P substituting for Al at the Σ7 (321)[-111] symmetric tilt grain boundary in CsCl-type NiAl, substituting for Al 0.6 Å from the boundary plane, one solute atom per 0.92 nm² / r2SCAN (remark: not checked against measurements) / energy of the segregated solute minus that of the solute on a substitutional site in bulk NiAl -0.81 eV